Calculated properties

Compound  Space group  System  Theory  Result
MoW2  Fmmm  -  PW91  electronic DOS in a window of about ±0.2 eV centered on the Fermi energy 0.496 states/eV per atom
Ga1 In1 O6 Sc2  P-6m2, #187  -  rSCAN  electron effective mass 0.41 m_0
Fe6 Ge1 Si1  P4/mmm, #123  biaxial ε$_{∥}$ = -2%, (001) plane  GGA-PBEsol  volume 11.1 Å^3/atom
Ba4As3  I-43d  -  GGA-PBEsol  volume 33.8 Å^3/atom